Simulation summary

compound & functional & remark & electronic dielectric constant & total static dielectric constant \\
\hline
glassy silicon strontium aluminum oxide (Si$_{0.52}$Sr$_{0.35}$Al$_{0.13}$O$_{1.585}$) & r²SCAN+rVV10 & a learned potential made the glass & 2.51 & 8.19 \\